Simulation summary

[transition-state theory on rev-vdW-DF2//r2SCAN+rVV10] bare W(110), (cyclopentadienyl)tris(dimethylamido)hafnium adsorbed on a full inhibitor layer of thiophene (bound by thiophene → C4H4S*; 2.7 per nm²), 1.48 nm² cell, gas at 10 Pa (remark: not checked against measurements; with estimated vibrations): log10 θ_eq of the intact molecule at 250 °C, neglecting reactions = -7.8
[transition-state theory on HSE06-D3(BJ)//r2SCAN+rVV10] amorphous HfO2 surface bearing 6.7 OH groups per nm², methoxo(methyl)bis(methylcyclopentadienyl)hafnium adsorbed on a full inhibitor layer of bis(dimethylamino)dimethylsilane (bound by SiMe2(NMe2)2 + H* → SiC4H12N* + C2H7N; 1.7 per nm²), 1.19 nm² surface unit cell, gas-phase pressure of 10 Pa (remark: not checked against measurements; one patch of a glass that a learned potential made; with estimated vibrations): log10 θ_eq of the intact molecule at 250 °C, neglecting reactions = -7.7